Calculated properties

## intermediate of the Ga(OH)₂(H₂O)-NHGa(OH)₂(H₂O) + H₃PO₄ reaction (GaN cluster model, Ga–N cleavage, in water), 3 further explicit waters, etchant at 1 mol/L, a path on which the metal first binds the new group; at this point: with the bond whole and a new group other than water on the metal
B3LYP-D4/C-PCM results
Ga–N distance to the leaving group: 1.970 angstrom

## wurtzite aluminum nitride (P6₃mc), H interstitial adjacent to a N interstitial (Hᵢ–Nᵢ), q = -2
DFT-r2SCAN results
Q_N (Bader, single atom at r = 1.2 Å from the defect centre): -1.61 e
Q_Al (Bader, single atom at r = 1.3 Å from the defect centre): 2.40 e
Q_N (Bader, single atom at r = 1.6 Å from the defect centre): -1.61 e
Q_Al (Bader, single atom at r = 2.0 Å from the defect centre): 2.40 e
average Bader charge of 2 Al atoms 2.5 Å from the defect center: 2.42 e
average Bader charge of 2 N atoms 2.5 Å from the defect center: -2.39 e

## Al dissolved interstitially in low-k organosilicate glass (SiCOH) with two CH3 groups for every three Si, defect charge +1, ensemble average over cells
DFT-r2SCAN results
remark: not checked against measurements; the glass is a bond-switching model; charge or spin leaves the guest in some cells; a lower path may be missing
diffusion barrier for 10 Å of travel starting at the global-minimum site: 3.47 eV

## the reaction BH3* → BH2* + H* on Ir(111)
r²SCAN+rVV10//rev-vdW-DF2 results
remark: the same calculation in rev-vdW-DF2 missed its lab check; the saddle is mainly another motion than the bond's breaking; further bonds break past the saddle
activation energy from the adsorbed reactant: 0.02 eV
transition-state energy relative to the gas-phase reactant: -3.19 eV

## adlayer of Me-amd on Ru/Si-terminated CsCl-type RuSi(110), 1.7 nm² cell, Me-amd: N,N'-dimethylacetamidinate
optB88-vdW//rev-vdW-DF2 results
remark: not checked against measurements; a forced packing, past saturation
average formation energy per adsorbate at a coverage of 4.1 nm⁻², relative to gas-phase CH₄, NH₃ and H₂: 3.69 eV
average formation energy per adsorbate at a coverage of 4.7 nm⁻², relative to gas-phase CH₄, NH₃ and H₂: 4.46 eV

## isolated neutral As–Pd diatomic system, lowest-energy state found, classical scattering from the repulsive branch, as a function of c.m. collision energy
scalar-relativistic Hartree-Fock results
remark: not checked against measurements
σm at 100 eV: 4.42 Å²
σm at 300 eV: 2.89 Å²
σm at 1000 eV: 1.58 Å²
σm at 3000 eV: 0.833 Å²

## amorphous SiO2 with 4.1 OH per nm², reaction O-H* + (O)2GaEt* → (O)3Ga* + C2H6 (later ligand exchange; following O-H* + GaEt3 → O-GaEt2* + C2H6 and then O-H* + O-GaEt2* → (O)2GaEt* + C2H6; the grafted Ga is bonded to two O of the surface), 1.45 nm² cell
HSE06-D3(BJ)//r²SCAN+rVV10 results
remark: not checked against measurements; may be largely strain; one patch of a glass that a learned potential made
reaction energy ΔEr to the isolated products: 1.12 eV
energy of reaction to the adsorbed products (desorption not included): 0.76 eV
desorption energy E_des (gaseous product): 0.36 eV

## CH₃NCH* dissociation to CH₃NC* + H* on Ni-terminated δ-Ni₂Si(100) (cell axes ordered b < a < c)
rev-vdW-DF2 results
remark: this method missed its lab check
activation energy from the adsorbed reactant: 1.00 eV

## the gas-phase dissociation IrO3⁻ → IrO2⁻ + O
ωB97M-V//ωB97X-D3(BJ) results
remark: not checked against measurements
fragmentation energy at 0 K: 3.92 eV

## wurtzite AlN alloyed with Sc at 37.5% of the cation sites, stress-free, single Al₃₀Sc₁₈N₄₈ special quasirandom structure, collective polarization reversal through the hexagonal-BN-like intermediate
r²SCAN+rVV10 results
volume per cation site at the transition state: 22.32 Å³
c/a ratio at the transition state: 1.293
calculated band gap (at the transition state): 2.04 eV

## TiO₂ (rutile), (101)-oriented film, 25% of the strain needed to match WO₂, P1 symmetry
DD-PBE0 on r²SCAN+rVV10 geometries results
remark: not checked against measurements; its symmetry isn't settled
calculated band gap: 3.05 eV

## InGaZnO₄ quenched into the amorphous state at 3 K ps⁻¹, O atom (neighbours Ga at 1.82 Å (which has 4 O), Ga at 1.84 Å (4 O), In at 2.23 Å (6 O); 2.35 Å from the defect) at interstitial H (charge -1; as H on metal; nearest metals Ga at 1.6 Å, Zn at 2.0 Å, Ga at 2.7 Å, Ga at 2.8 Å and Zn at 3.0 Å)
LAK on r²SCAN geometries results
remark: such values missed their lab check; a learned potential made the glass; usually not the lowest form at this charge
¹⁷O C_Q: 4.12 MHz
electric field gradient asymmetry parameter: 0.62

## wurtzite GaN alloyed with Sc at 16.7% of the cation sites, (0001) film, 0% biaxial strain, Ga₄₀Sc₈N₄₈ SQS cell, homogeneous polarization switching via the h-BN-like structure
DFT-PBEsol results
remark: not checked against measurements
energy barrier to polarisation reversal, ΔEb: 424.9 meV per formula unit
energy offset of the reversed-polarization state from the starting state, without dopant migration: 0.2 meV per formula unit

## cyclo[C(CH₂CH₃)CH₂CH₂CH₂CH]* + * → cyclo[C(CH₂CH₃)CH₂CH₂CHCH]* + H* over Mo(110)
harmonic transition-state theory on optB88-vdW//rev-vdW-DF2 results
remark: the same calculation in rev-vdW-DF2 missed its lab check on barriers
log10 of the forward rate coefficient in s⁻¹ at 200 °C: 9.8
log10 of the forward rate coefficient in s⁻¹ at 300 °C: 10.4
log10 of the forward rate coefficient in s⁻¹ at 400 °C: 10.8
log10 of the backward rate constant in site⁻¹ s⁻¹ at 300 °C and unit coverages: 5.0
log₁₀ of the surface reaction probability per collision from the gas phase at 300 °C: 0.0

## O-site Cl in amorphous In-Ga mixed oxide ([In]:[Ga] = 2:1), at an O site with original Ga–O bonds of 1.87 and 1.89 Å and In–O bonds of 2.41 and 2.47 Å, EF at the CBM, referenced to ½Cl₂ and ½O₂
DD-PBE0 results
remark: a learned potential made the glass; not checked against measurements; one site in one model
formation energy in charge state +1: 2.60 eV
formation energy in charge state -1: 3.33 eV

## Ru(0001)-(2×2)-O surface (0.25 ML, hcp sites), reaction Ru(dmbd)(CO)3 → Ru(dmbd)(CO)2* + CO* (dissociative adsorption; dmbd = 2,3-dimethylbutadiene), periodic surface cell, 1.01 nm²
rev-vdW-DF2//r²SCAN+rVV10 results
remark: not checked against measurements
adsorption energy prior to reaction, negative for binding: -3.09 eV
energy change on going from the separated reactants to the product: -3.04 eV
ΔE_rxn from the separated reactants to the product, at the most favourable site found: -3.42 eV